Simulation summary

optB88-vdW//rev-vdW-DF2 gives NH3* → NH2* + H* on EtCp-precovered Ru(0001) (1.9 EtCp/nm²) (slab area 1.59 × 10⁻¹⁴ cm² per cell) (remark: the same calculation in rev-vdW-DF2 missed its lab check on clean surfaces' barriers) an activation barrier relative to the adsorbed reactant of 1.14 eV, a reverse reaction barrier with respect to separately adsorbed products of 1.42 eV and an E_TS relative to the gas-phase reactant of 0.34 eV.
r2SCAN ΔSCF on r2SCAN+rVV10 geometries gives a surface Hf atom (bonded to 6 O; 2.1 Å below the surface's top heavy atom) of clean amorphous HfO2 (remark: its lab check passed, but had no case like this; one small patch, and a learned potential made the glass; less sure for a transition metal in a compound) a Hf 4f7/2 binding energy shift relative to the substrate peak of 0.37 eV, a Hf 4f7/2 core-level shift excluding final-state screening, relative to the same line of the substrate of 0.34 eV and a Hf 4f7/2 final-state shift vs. the substrate line of 0.03 eV.
transition-state theory on r2SCAN+rVV10 predicts that the reaction N-H* + Zr(NMe2)4 → N-Zr(NMe2)3* + HNMe2 (first ligand exchange) on α-cristobalite SiO2(101) at a coverage of 4.9 NH2 nm⁻² (slab model with a 1.63 nm² lateral cell) (remark: this method missed its lab check on barriers; the products lie above the transition state; the surface is metastable, as it has a lower form) has a base-10 logarithm of the rate constant (s⁻¹) at 100 °C, with the adsorbed state as the initial state of 8.6, a base-10 logarithm of the rate constant (s⁻¹) at 200 °C, with the adsorbed state as the initial state of 9.5, a base-10 logarithm of the rate constant (s⁻¹) at 300 °C, with the adsorbed state as the initial state of 10.2 and a base-10 logarithm of the rate constant (s⁻¹) at 400 °C, with the adsorbed state as the initial state of 10.6.
HSE06 on r2SCAN geometries predicts that an In atom (bonded to 4 O at 2.02 to 2.09 Å) in low-density amorphous InGaZnO4 (5.24 g/cm³) (defect-free, melt-quenched sample 7) (remark: such values missed their lab check, which had only other elements; a learned potential made the glass) has a nuclear quadrupole interaction constant C_Q(¹¹⁵In) of 290 MHz.
r2SCAN+rVV10 with HSE06 band edges gives Mo on In's site in zinc-blende InP (space group F-43m) (in the growth that favours it most, with chemical potentials relative to the elements of -0.74 eV for Mo and 0 eV for In) (remark: not converged with the cell's size; not checked against measurements) a formation energy (charge +2, Fermi level at VBM) of 1.99 eV.
transition-state theory on optB88-vdW//r2SCAN+rVV10 predicts that MoOCl4 adsorbed on a full inhibitor layer of acetic acid (bound by AcOH → C2H3O* + O* + ½ H2; 3.9 per nm²), less one molecule per cell, on pristine Mo(110) (1.54 nm² of surface per supercell) (remark: not checked against measurements; with estimated vibrations) has an Arrhenius activation energy E_a,des for desorption of the intact molecule, T = 400 °C of 3.07 eV, a log10 of the molecular desorption rate constant in s⁻¹ at 250 °C of -12.1, a log10 of the molecular desorption rate constant in s⁻¹ at 400 °C of -5.4 and a log10 of the molecular desorption rate constant in s⁻¹ at 550 °C of -1.3.
PBEsol on HSE06 geometries predicts that the (Zn_Si–V_Si) defect complex in diamond cubic silicon (charge -1, spin 1/2, about Cs symmetry, nucleus: Si with 3 Si at 2.36 to 2.39 Å and 1 Zn at 2.78 Å, with the most spin) has a spin density integrated over the atom's Voronoi cell of 0.132 electrons.